Simulation summary

1. YTi3Fe8 (space group R3m): DFT (r2SCAN) nearest neighbours (Fe–Fe) 2.42 Å, nearest neighbours (Ti–Fe) 2.79 Å, nearest neighbours (Y–Fe) 2.89 Å
2. FeV₄W (space group P4/mmm): DFT (r2SCAN) colour CIELAB (L*) 81, colour CIELAB (a*) 1, colour CIELAB (b*) 3, colour CIELAB (C*) 3
3. AgLaSe₃Sr (space group Pnma): hybrid DFT (HSE06) calculated band gap 2.16 eV
4. FePd3 (space group I4/mmm): DFT (r2SCAN) elastic constant (C11) 221 GPa, elastic constant (C12) 170 GPa, elastic constant (C13) 159 GPa, elastic constant (C33) 244 GPa, elastic constant (C44) 91.9 GPa, elastic constant (C66) 102 GPa
5. Bi₂Zr₇ (space group P6̄2m): DFT (r2SCAN) electrons per atom (filled shells, Zr 4d) 3.1, band centre from the Fermi level (filled shells, Zr 4d) -1.58 eV, electrons per atom (filled shells, Bi 6s) 1.6, band centre from the Fermi level (filled shells, Bi 6s) -11.77 eV, electrons per atom (filled shells, Bi 6p) 3.7, band centre from the Fermi level (filled shells, Bi 6p) -3.53 eV
6. BaMg2Ir (space group Cmcm): DFT (r2SCAN) absorption of a small sphere in water (400 to 700 nm) 20 μm²/μm³, absorption of a small sphere in water (700 to 1350 nm) 6.7 μm²/μm³
7. AgBr₃LiTl (space group P2₁/m): hybrid DFT (HSE06) calculated band gap 3.15 eV
8. C₃Ca₂ (space group Fdd2): DFT (r2SCAN) distance to the next valence band 0.00 eV
9. As₂CaNi₄ (space group R3̄m): DFT (r2SCAN) mean Bader charge (Ca) 1.40 e, mean Bader charge (Ni) 0.00 e, mean Bader charge (As) -0.70 e
10. C₂₄H₃₀S₂Se₄ (space group P1̄): r2SCAN+rVV10 field gradient Vzz (S) 16.8 ×10²¹ V/m², field gradient's asymmetry (S) 0.65, quadrupole coupling size (S) 28.1 MHz, highest NQR line (S) 15.0 MHz
11. Na2AgPaS4 (space group P2/m): DFT (r2SCAN) calculated band gap 0.81 eV
12. Cr₂F₆Li (space group Pc): r2SCAN+U hole mass (at 7° from a) 21 m_e, hole mass (along b) 28 m_e, hole mass (at 7° from the normal to the ab plane) 36 m_e
13. Ni₂Si₂Th (space group I4/mmm): DFT (r2SCAN) bulk modulus 160 GPa
14. WRhIr4 (space group Cmmm): DFT (r2SCAN) interband ε2 (3 eV) 28, interband ε2 (5 eV) 9.8
15. F₆Tl₂VZn (space group Fm3̄m): r2SCAN+U field gradient Vzz (Tl) 0.00 ×10²¹ V/m², field gradient Vzz (Zn) 0.00 ×10²¹ V/m², field gradient Vzz (V) 0.00 ×10²¹ V/m², field gradient Vzz (F) 8.12 ×10²¹ V/m², field gradient's asymmetry (F) 0.00
16. BiF₆Tl (space group P3̄1c): r2SCAN shifted to the HSE06 gap onset of direct absorption at 1 per μm 4.16 eV, calculated onset above band gap 0.22 eV, onset of direct absorption at 10 per μm 4.38 eV, direct absorption at 589 nm 0.00 per μm, efficiency of an ideal solar cell 0.5 μm thick by direct absorption 0.0 %